Simulation summary

According to r²SCAN+rVV10, isolated gallium adatom on an unsupported 2H-MoTe₂ monolayer (remark: not checked against measurements) has a binding energy of the free neutral atom to the sheet (positive if bound) of 1.40 eV.

According to HSE06, Al/β-antimonene (adatom on a free-standing monolayer) (remark: depends on the cell's size; not checked against measurements) has a binding energy of the free neutral atom to the sheet (positive if bound) of 2.23 eV.

According to r²SCAN+rVV10, Mo interstitial within a freestanding 2H-WS₂ monolayer (remark: the same atoms are lower as another defect; not checked against measurements) has a binding energy of the free neutral atom to the sheet (positive if bound) of 0.76 eV.

At the r²SCAN+rVV10 level, Cl_ad on the S-terminated surface of free-standing monolayer WSSe (Janus 2H) (remark: not checked against measurements) shows a binding energy of the free neutral atom to the sheet (positive if bound) of 0.86 eV.

According to HSE06, Pd interstitial within a freestanding 2H-MoSe₂ monolayer (remark: the same atoms are lower as another defect; not checked against measurements) has a binding energy of the free neutral atom to the sheet (positive if bound) of -1.87 eV.

At the HSE06 level, isolated gallium adatom on an unsupported 2H-MoS₂ monolayer (remark: depends on the cell's size; not checked against measurements) shows a binding energy of the free neutral atom to the sheet (positive if bound) of 1.14 eV.

According to HSE06, potassium ad-atom on a free-standing GaSe sheet one layer thick (remark: depends on the cell's size; not checked against measurements) has a binding energy of the free neutral atom to the sheet (positive if bound) of 0.95 eV.

At the r²SCAN+rVV10 level, an adatom of Li on free-standing monolayer 1T-HfS2 (remark: depends on the cell's size; not checked against measurements) shows a binding energy of the free neutral atom to the sheet (positive if bound) of 2.86 eV.

At the rev-vdW-DF2 level, an adsorbed nickel atom on freestanding single-layer WSe₂ (2H phase) under a biaxial tensile strain of 4% (remark: the same atoms are lower as another defect; not checked against measurements) shows a binding energy of the free neutral atom to the sheet (positive if bound) of 2.99 eV.

At the rev-vdW-DF2 level, an adatom of Mo on free-standing monolayer MoSi2N4 (remark: not checked against measurements) shows a binding energy of the free neutral atom to the sheet (positive if bound) of 0.27 eV.